Calculated properties

Ru2NiCu (R-3m); DFT-r2SCAN; volume per atom 12.5 Å^3/atom
cadmium zinc selenide CdZn₂Se₃ (Imm2), external pressure of 4 GPa; vdW-DF-C09; volume per atom 23.4 Å^3/atom
SrLaIr (Cmcm); DFT-r2SCAN; volume per atom 33.3 Å^3/atom
hafnium aluminum silicide Hf₂AlSi₂ (Immm); r²SCAN+SOC; volume per atom 16.6 Å^3/atom
SnPb₃S₃Se (R3m); DFT (LDA); volume per atom 24.8 Å^3/atom
cesium strontium bismuth bromide CsSrBiBr₆ (P312), biaxial ε_∥ = +0.8%, (112̄0) plane; DFT-r2SCAN; volume per atom 45.5 Å^3/atom
ZnScIrPt (F-43m); DFT-r2SCAN; volume per atom 15.3 Å^3/atom
gallium aluminum telluride GaAlTe₂ (Pnma); PET-OMat-S (machine-learned potential); volume per atom 31.0 Å^3/atom